Calculations on Sb2B3N3 [P321] with HSE06 yield a computed band gap of 1.26 eV.
With HSE06, we obtain for Cl6LiV [R-3] a computed band gap of 1.63 eV.